First-principles data

Crystal  Case  Functional  Remark  Result
Mn substituting for Al at the coincidence interface of Al-terminated θ-CuAl2(001) with TiN(001)  one solute atom per 0.72 nm², matched at 1:4 surface cells, rotated by 0°, TiN strained by 0.3% and 0.3%  DFT-PBEsol  the same calculation in r2SCAN missed its lab check; an idealized interface, with no sites tried inside the TiN  change in ideal work of separation per segregant atom, Rice-Wang thermodynamic model, segregant on the CuAl2 fracture surface (negative if embrittling) 0.26 eV
Ta at the Σ7(111) twist GB in fcc Cu  one solute per 1.16 nm² of boundary area  DFT-r2SCAN  only its sign was checked against measurements  Rice-Wang change in work of separation per solute atom, solute left in its as-cleaved position (negative if embrittling) 0.72 eV; ΔW_sep (solute at its as-cleaved surface site) 0.10 J m⁻²
Ar at the (10-11)[1-210] symmetric tilt grain boundary in hcp Ru  one solute atom per 0.66 nm²  DFT-r2SCAN  only its sign was checked against measurements  Rice-Wang change in work of separation per solute atom, solute left in its as-cleaved position (negative if embrittling) -6.69 eV; ΔW_sep (solute at its as-cleaved surface site) -1.63 J m⁻²